First-principles data

The reaction C4H9S* → C4H9* + S* at a full inhibitor layer of butanethiol (bound by BuSH → C4H9S* + ½ H2; 5.9 per nm²) on clean copper (100) surface (in-plane cell area 1.01 nm²) was studied in r2SCAN+rVV10, where its S–C separation at the saddle point for the bond that breaks equals 2.59 Å and its lower limit on the imaginary-mode wavenumber at the TS equals 204 cm⁻¹.

Within r2SCAN+rVV10, the reaction C4H9S* → C4H9* + S* at a full inhibitor layer of butanethiol (bound by BuSH → C4H9S* + H*; 5.1 per nm²) on bare C54-phase TiSi2(001) (in-plane cell area 1.57 nm²) (remark: the slab has a lower form) is found to have a S–C separation at the saddle point for the bond that breaks of 2.60 Å and a lower limit on the imaginary-mode wavenumber at the TS of 181 cm⁻¹.